Computed values

| Crystal | Space group | Functional | Volume [A^3/atom] |
|---|---|---|---|
| CdGe2O5 | C2/c | DFT (PBEsol) | 11.4 |
| BeCd3Te2Se2 | #35 | r2SCAN meta-GGA | 28.5 |
| Pd-Pt-Al compound Pd3PtAl8 | #221 | EAM (force field) | 18.2 |
| LaAgSeS | #156 | AM05 | 26.1 |